compound & space group & functional & result \\
\hline
C-type chromium metaphosphate & - & r2SCAN+U & E_f -2.43 eV atom⁻¹ \\
NaBe2AlTe4 & Pc & r2SCAN+rVV10 & magnetic moment 0.00 μ_B/atom \\